| crystal | space group | method | remark | energy of formation [eV/atom] |
|---|---|---|---|---|
| Ga2Hf6C | P4/mmm | GGA-PBEsol | - | -0.4 |
| CuNaBrI | P3m1 | RPA@r2SCAN | - | -1.1 |
| GaSbAl4N2P4 | Cm | SCAN+rVV10 | doubtful: it includes the strain energy of another functional's geometry | -0.6 |
| C5H4P2O3Se2 | P-1 | r2SCAN+D3(BJ) | - | -0.1 |
| MoRbBr6 | R-3m | r²SCAN | - | -1.1 |
| Al3CoTi2 | R-3m | HSE | doubtful: it includes the strain energy of another functional's geometry | -0.4 |
| V2B2C | Cmcm | GGA-PBE | - | -0.3 |
| Hf2SnSSe5 | P3m1 | PET-OMAD-S+D3(BJ) (machine-learned potential) | - | -1.0 |
| MgGe3S2Se2 | R-3m | DFT-LDA | doubtful: it includes the strain energy of another functional's geometry | -0.5 |
| Hg2SiGe2 | Cm | PET-OMAD-S (machine-learned potential) | - | 0.2 |
| IrY5LaSe2 | Amm2 | GGA-PBEsol | - | -0.9 |
| BaSbO3 | C2/m | SCAN+rVV10 | doubtful: it includes the strain energy of another functional's geometry | -2.3 |
| Rb2InBiBr6 | Fm-3m | GGA-PBEsol | - | -1.3 |
| Hg3Cd3S2Te4 | P3m1 | SCAN+rVV10 | - | -0.3 |
| NiCuYBaO5 | P4mm | GGA-PBEsol | - | -2.1 |
| In3AgAu3Sb2 | C222 | PET-OMAD-S (machine-learned potential) | - | -0.1 |
| AuCsS2O8 | P-1 | MACE-MPA-0 (machine-learned potential) | - | -1.4 |
| Co6FePd | Cmmm | GGA-PBEsol | - | 0.1 |
| Ni2CoMn | C2/m | rVV10 | doubtful: it includes the strain energy of another functional's geometry | 0.1 |
| IrV2 | Fd-3m | BEEF-vdW | - | -0.3 |
| PdFeTa3 | Cmme | MACE-MPA-0 (machine-learned potential) | - | -0.1 |
| VMnLi4P3O12 | P1 | r²SCAN | - | -2.5 |
| BiCdBa6Sb | P-6 | vdW-DF | doubtful: it includes the strain energy of another functional's geometry | -0.7 |
| Zn3InAlTe6 | R3 | PET-OMat-S (machine-learned potential) | - | -0.4 |
| Ti2S3Se | P3m1 | DFT-LDA | doubtful: it includes the strain energy of another functional's geometry | -1.2 |
| Pt5Ni2RhRu2 | R-3m | r²SCAN | - | 0.2 |
| Al2Zn2Ti2Hf | C2/m | HSE | doubtful: it includes the strain energy of another functional's geometry | -0.3 |
| InNbF3 | Pm-3m | vdW-DF-cx | doubtful: it includes the strain energy of another functional's geometry | -1.8 |
| Sn2Cu3Ag3 | Pmmm | rev-vdW-DF2 | doubtful: it includes the strain energy of another functional's geometry | 0.1 |
| ZnCu2GeTe4 | Ama2 | DFT-LDA | doubtful: it includes the strain energy of another functional's geometry | -0.1 |
| IrHfSi | Pnma | optB88-vdW | doubtful: it includes the strain energy of another functional's geometry | -1.0 |
| Hf7Te | Fm-3m | r²SCAN | - | -0.1 |